formula; case; theory; remark; result
dissociation of adsorbed CH2C(CH)CH2O into adsorbed CH2C(C)CH2O and H on Ru(10-15); -; RPBE//rev-vdW-DF2; -; activation barrier from the adsorbed reactant 0.07 eV
N2H4(ads) → NH2NH(ads) + H(ads) on Mo(110) at a Br precoverage of 6.2 nm⁻²; cell cross-section 1.12 nm^2; r²SCAN+rVV10//rev-vdW-DF2; the same calculation in rev-vdW-DF2 missed its lab check on clean surfaces' barriers; "activation barrier from the adsorbed reactant 0.79 eV; reverse activation barrier from the separately adsorbed products 1.88 eV; energy of the transition state less that on the clean surface, both relative to the gas 0.44 eV"
reaction AlCpI* → AlI* + (Cp)* on Al/Ir-terminated IrAl(110); -; r²SCAN+rVV10//rev-vdW-DF2; "the same calculation in rev-vdW-DF2 missed its lab check; DFT didn't follow the whole path"; activation barrier from the adsorbed reactant 1.04 eV
dissociation of adsorbed SiCl2 into adsorbed SiCl and Cl on Rh(211); -; optB88-vdW//rev-vdW-DF2; the same calculation in rev-vdW-DF2 missed its lab check; "activation barrier from the adsorbed reactant 0.02 eV; energy of the transition state relative to the gas-phase reactant -3.69 eV"
the reaction CH2CHCHC* → CHCHCHC* + H* on Si-terminated NbSi2(10-12); -; rev-vdW-DF2; this method missed its lab check; activation barrier from the adsorbed reactant 0.79 eV
the reaction TiH(N(CH3)2)2Cl* → Ti(N(CH3)2)2Cl* + H* on Al-terminated γ-TiAl(110); -; rev-vdW-DF2; this method missed its lab check; activation barrier from the adsorbed reactant 0.29 eV
*Ti(NH3)I3 → *Ti(NH3)I2 + *I on the N/Ti-terminated TiN(100) facet; -; r²SCAN+rVV10//rev-vdW-DF2; the same calculation in rev-vdW-DF2 missed its lab check; activation barrier from the adsorbed reactant 0.63 eV
the reaction COH* → OH* + C* on Al/Ni-terminated NiAl(110); -; optB88-vdW//rev-vdW-DF2; the same calculation in rev-vdW-DF2 missed its lab check; activation barrier from the adsorbed reactant 0.26 eV
dissociation step B2* → 2B* on the Si-terminated t-MoSi2(112) surface; -; optB88-vdW//rev-vdW-DF2; "the same calculation in rev-vdW-DF2 missed its lab check; the surface itself rearranges; the barrier may be far too high, as the path may not begin at the reactant's lowest pose; only an estimate, as no saddle converged"; activation barrier from the adsorbed reactant 1.02 eV
the reaction CH3CH2CHC* → CH3CHCHC* + H* on Ir(211); -; optB88-vdW//rev-vdW-DF2; the same calculation in rev-vdW-DF2 missed its lab check; activation barrier from the adsorbed reactant 0.65 eV
splitting of chemisorbed Al(CH3)ClI into adsorbed Al(CH3)Cl and an iodine adatom on Al-terminated θ-CuAl2(001); -; optB88-vdW//rev-vdW-DF2; the same calculation in rev-vdW-DF2 missed its lab check; "activation barrier from the adsorbed reactant 0.20 eV; energy of the transition state relative to the gas-phase reactant -1.71 eV"
the reaction CH2CC* → CH2* + C2* on Si-terminated C49-TiSi2(021) (axes a < c < b); -; rev-vdW-DF2; this method missed its lab check; activation barrier from the adsorbed reactant 1.14 eV
surface reaction CH2C(CH)CH2_ads → CH2CCH2_ads + CH_ads at the Al/Rh-terminated (110) surface of RhAl; -; rev-vdW-DF2; "this method missed its lab check; the saddle has no imaginary mode on a rigid slab"; activation barrier from the adsorbed reactant 0.83 eV
dissociation step CCHCHCHCC(ad) → CHCHCHCC(ad) + C(ad) on β-Mo2N(001) with mixed Mo/N termination; -; r²SCAN+rVV10//rev-vdW-DF2; the same calculation in rev-vdW-DF2 missed its lab check; activation barrier from the adsorbed reactant 0.82 eV
reaction Ru(acac)2(CO)2* → Ru(acac)2(CO)* + CO* on Ru/Si-terminated CsCl-type RuSi(110); acac: acetylacetonate; rev-vdW-DF2; this method missed its lab check; "activation barrier from the adsorbed reactant 0.32 eV; energy of the transition state relative to the gas-phase reactant -0.67 eV"
H loss from SiHN(C(CH3)(NCH3))(CH3)* to give SiN(C(CH3)(NCH3))(CH3)* + H* on the Ni-terminated (100) facet of δ-Ni2Si (axis order b < a < c); -; optB88-vdW//rev-vdW-DF2; "the same calculation in rev-vdW-DF2 missed its lab check; the surface itself rearranges"; activation barrier from the adsorbed reactant 0.04 eV